According to HSE06, a substitutional As at the Si dangling-bond site (three N neighbours) near the interface between Si3N4 and the polar faces of GaN (Si3N4/GaN interface #2 (N-polar, (000-1)), 5.1 Å on the amorphous Si3N4 side) (remark: one site in one model; one charge is only metastable; this method missed its lab check) has a transition level above valence band of GaN (-1/-2) of 3.31 eV.
At the HISS level, N vacancy close to the GaN(0001)/Al2SiO5 interface (1.5 Å into GaN from interface 1, Ga-polarity (0001) face of GaN touching Al2SiO5, 4 bonds to Ga) (remark: one site in one model; the defect moves or rebonds away from this site; the same calculation in HSE06 missed its lab check) shows a transition level above valence band of GaN (+1/-1) of 3.61 eV.
According to HSE06, an Al vacancy near the interface of pseudomorphic Al0.25Ga0.75N on GaN(0001) (3.5 Å into the Al0.25Ga0.75N from interface 2, the N-face (000-1) of GaN against Al0.25Ga0.75N, site bonded to 4 N) (remark: one site in one model; a metastable level; the defect moves or rebonds away from this site; this method missed its lab check) has a transition level above valence band of GaN (+3/+2) of 0.87 eV, a transition level below conduction band of GaN (+3/+2) of 2.35 eV, a transition level above valence band of Al0.25Ga0.75N (+3/+2) of 1.11 eV and a transition level below conduction band of Al0.25Ga0.75N (+3/+2) of 2.61 eV.
According to HISS, an N vacancy near the interface of pseudomorphic Al0.5Ga0.5N on GaN(0001) (3.5 Å into the Al0.5Ga0.5N from interface 1, the Ga face, (0001), of GaN against Al0.5Ga0.5N, at a site bonded to 2 Al + 2 Ga) (remark: one site in one model; one charge is only metastable; the same calculation in HSE06 missed its lab check) has a transition level above valence band of GaN (0/-1) of 4.12 eV.
At the TASK level, a V_O–2H complex near the interface of SiO2 on the polar GaN faces (SiO2/GaN interface #1 (Ga-polar, (0001)), 0.7 Å on the amorphous SiO2 side) (remark: one site in one model; the same calculation in HSE06 missed its lab check) shows a transition level above valence band of GaN (+2/0) of 1.10 eV.
According to TASK, F on N's site with added H near the interface of Al2O3 on GaN(0001) (0.4 Å into the GaN from interface 1, the Ga face, (0001), of GaN against Al2O3) (remark: one site in one model; the same calculation in HSE06 missed its lab check) has a transition level above valence band of GaN (+3/+1) of 1.21 eV.
According to TASK, a near-interface H interstitial at HfO2 on GaN(0001) (in GaN, 0.1 Å from interface 2 on its N face (000-1) facing HfO2, relaxed with 1 N bond(s) at charge +1 and 2 Hf bond(s) at charge -1) (remark: one site in one model; a metastable level in HSE06; the H stays a proton, with its electrons on the stack's own atoms; the same calculation in HSE06 missed its lab check) has a transition level above valence band of GaN (0/-1) of 1.52 eV.